Simulation summary

| formula | case | functional | remark | 0/-1 trap level above the valence band edge of 4H-SiC [eV] | thermodynamic charge-transition level ε(0/-1) below the conduction-band minimum of 4H-SiC [eV] | defect level (0/-1) above EV of a-SiO₂ [eV] | conduction band minimum of amorphous SiO₂ minus the (0/-1) charge transition level [eV] |
|---|---|---|---|---|---|---|---|
| a Si vacancy near the interface of SiO2 on the polar faces of 4H-SiC | 0.7 Å into the 4H-SiC from interface 1, the Si face, (0001), of 4H-SiC against SiO2, at a site bonded to 3 C + 1 O | HSE06 | one site in one model; a metastable level; the defect moves or rebonds away from this site; includes a wider rearrangement of the stack; its rebonding leaves an atom further out short of a bond; a broken-symmetry spin state; this method missed its lab check | 2.51 | 0.62 | 4.69 | 2.78 |